Calculated properties

Mn2Rh6B in Fm-3m, #225 was studied in r2SCAN+rVV10, where its density of states N(E) averaged over approximately EF ± 0.2 eV equals 0.962 states/eV per atom, its spin polarization around the Fermi energy equals 33.46 % and its largest local magnetic moment (spin contribution) equals 4.141 μB. Within HSE, the (110) surface of Mg2TiAu3 in P4/mmm (6.7 Å film) is found to have a density of states N(E) averaged over approximately EF ± 0.2 eV of 0.359 states/eV per atom and a largest local magnetic moment (spin contribution) of 1.337 μB. A sheet of Zr2TaSe6 in R-3, #148 (2-layer) was studied in vdW-DF2 (remark: doubtful: the average over energy may be far from the value at the Fermi level itself, and can even change the other way), where its density of states N(E) averaged over approximately EF ± 0.2 eV equals 0.561 states/eV per atom. Within HSE, Ir2Sn3 in C2/c, #15 is found to have a density of states N(E) averaged over approximately EF ± 0.2 eV of 0.263 states/eV per atom. The (010) facet of RuB (ruthenium monoboride) in Immm, #71 (9.8 Å thin film) was studied in r²SCAN, where its density of states N(E) averaged over approximately EF ± 0.2 eV equals 0.460 states/eV per atom. A (100) film of LaAg2Zn2 (thickness ≈ 8 Å, indices referred to the ordered cell, Hg substituted for the outermost Ag) was studied in HISS (remark: doubtful), where its density of states N(E) averaged over approximately EF ± 0.2 eV equals 0.474 states/eV per atom. The (010) facet of Sc3TaNb2C6 in C2/m, #12 (4.8 Å thin film) was studied in r²SCAN, where its density of states N(E) averaged over approximately EF ± 0.2 eV equals 0.479 states/eV per atom. Within BEEF-vdW, the (101) surface of Ir2AuSi2 in I4/mmm (10.4 Å film) is found to have a density of states N(E) averaged over approximately EF ± 0.2 eV of 0.286 states/eV per atom.